| Crystal | Space group | Case | Method | Remark | E_form [eV] |
|---|---|---|---|---|---|
| SrLa2InN | No. 123 | neutral La-on-Sr antisite (La_Sr), 30-atom cell, chemical potentials of the pure elements | r2SCAN meta-GGA | - | -0.57 |
| La2RuPt3As4 | No. 115 | neutral As vacancy (V_As) (site 2 of 3), 30-atom cell, chemical potentials of the pure elements | DFT (PBEsol) | - | 1.03 |
| Ga4AlP3As2 | Cm | neutral Ga vacancy (site 4 of 4), 30-atom cell, from the pure elements | PBEsol+D3(BJ) | doubtful: it includes the strain energy of another functional's geometry | 4.39 |
| LiZnBO3 | No. 2 | neutral Li-on-Zn antisite (Li_Zn) (3-fold site), 48-atom cell, chemical potentials of the pure elements | r2SCAN meta-GGA | - | 0.80 |
| MnPdCu4 | No. 216 | neutral Mn-on-Pd antisite (Mn_Pd), 24-atom cell, chemical potentials of the pure elements | DFT-LDA | doubtful: it includes the strain energy of another functional's geometry | 1.69 |
| Sc2N | No. 166 | neutral N vacancy (V_N) (site 2 of 2), 24-atom host supercell, N-rich regime | BEEF-vdW | doubtful: it includes the strain energy of another functional's geometry | 4.21 |
| Nb3Mo13 | No. 221 | neutral Mo vacancy (V_Mo) (site 1 of 4), 32-atom host supercell, Mo-rich regime | PET-OMAD-S (machine-learned potential) | - | 3.42 |
| Zr4AlC3 | No. 194 | neutral C-on-Al antisite (C_Al), 48-atom cell, chemical potentials of the pure elements | r2SCAN meta-GGA | - | 2.49 |